Computed values

| compound | space group | case | theory | result | observed |
|---|---|---|---|---|---|
| In₂SnS₄ | P3m1, no. 156 | - | r²SCAN | crystallographic density D_x 4.39 g cm⁻³; ΔE vs. competing phases 74 meV/atom; cohesive energy 3.45 eV/atom; Fermi-level density of states 0.03 per eV per atom | In11Sn5.5S22 (alloy): density = 4.99 g/cm³ (single crystal, monoclinic, a = 1563.6 pm cell, X-ray) |
| brownmillerite-type Sr₂MnGaO₅ | - | - | r2SCAN+U+rVV10 | theoretical energy band gap 1.52 eV | - |
| TaNiSi | Pnma, no. 62 | - | r²SCAN | shear elastic modulus 107.9 GPa; Young's modulus E 281 GPa | - |
| WO₂Cl₂ | Fmm2, no. 42 | - | GGA-PBE | V/N 23.9 A^3/atom | - |
| TaMnCo₂B₆ | Amm2, no. 38 | - | r²SCAN | crystallographic density D_x 8.40 g cm⁻³; cohesive energy 6.18 eV/atom; Fermi-level density of states 0.24 per eV per atom | - |
| GeO | P4/nmm, no. 129 | - | HSE | theoretical minimum vertical gap between the valence and conduction bands 2.79 eV; crystallographic density D_x 5.16 g cm⁻³ | - |
| Li₄BaCdTe₄ | I4̄m2, no. 119 | - | GGA-PBEsol | crystallographic density D_x 4.80 g cm⁻³ | - |
| Cs2PdSb2 | Cmcm | - | GGA-PBE | enthalpy of formation -0.51 eV/atom | - |
| RbLiSi₂O₅ | P2₁, no. 4 | - | r²SCAN | V/N 13.5 A^3/atom | - |
| NiVOF5 | Pc | - | r2SCANh | r2SCANh band gap 2.21 eV; minimum direct gap minus fundamental gap from r2SCANh 0.00 eV | - |
| Os₇IrB₂ | P3m1, no. 156 | - | GGA-PBE | theoretical energy band gap 0.00 eV | - |
| CaMnF₅ | C2/c, no. 15 | - | r2SCAN+rVV10 | magnetization M 0.00 μB per atom | - |
| Sc₂FeSi₂ | P4/mbm, no. 127 | - | r²SCAN | highest magnetic moment on any atom 2.36 μB; saturation magnetisation μ_0M_s 0.00 T; modulus of the electron spin polarization P(E_F) 0.0 %; FM stabilisation energy against the most favourable competing order -35.7 meV per magnetic atom | - |
| TiFe₄As₂ | P4₂/mnm, no. 136 | double counting: fixed, kelvin: 600 | PBEsol+DMFT at 600 K with a fixed double counting, paramagnetic | paramagnetic DMFT band gap 0.0 eV; m*/m_band (DMFT) 2.8; DMFT-calculated electronic heat capacity coefficient per f.u. 100.4 mJ/(mol K²); largest long-lived local moment along one axis in paramagnetic DMFT 1.3 μB; largest instantaneous local magnetic moment along one axis from DMFT 2.10 μB | - |
| FeTeI | Pmmn | - | r2SCAN+rVV10 | magnetization M 0.00 μB per atom | - |
| SrMoO₃ | P1̄, no. 2 | - | r2SCAN+U | magnetization M 0.00 μB per atom | - |
| SrSiF₆ | Fm3̄m, no. 225 | - | G0W0 from r2SCAN, before the exciton | theoretical E_g (G0W0, no excitonic correction) 12.36 eV | - |
| CsLiV2Cl6 | P-6m2 | - | r2SCAN+rVV10 | crystallographic density D_x 2.74 g cm⁻³; ΔE vs. competing phases 97 meV/atom; cohesive energy 3.92 eV/atom | - |
| AuF₃ | P6₁22, no. 178 | - | r2SCAN+rVV10 | enthalpy of formation -1.15 eV/atom | formation enthalpy = -363.6 kJ/mol (single crystal, 298 K) |
| Mn₂FeZn | I4̄m2, no. 119 | - | r²SCAN | crystallographic density D_x 7.31 g cm⁻³; cohesive energy 3.15 eV/atom; Fermi-level density of states 0.52 per eV per atom | - |
| NaZr2S4 | R-3m | - | r2SCAN+rVV10 | theoretical energy band gap 0.00 eV | - |
| AgSc₃Ru₂Te₃ | Imm2, no. 44 | - | HSE | theoretical minimum vertical gap between the valence and conduction bands 0.27 eV | - |
| FeIBr₂ | C2/c, no. 15 | - | r²SCAN | theoretical minimum vertical gap between the valence and conduction bands 0.10 eV | - |
| RbAgCuS₂ | I4̄m2, no. 119 | - | r²SCAN | V/N 22.4 A^3/atom | - |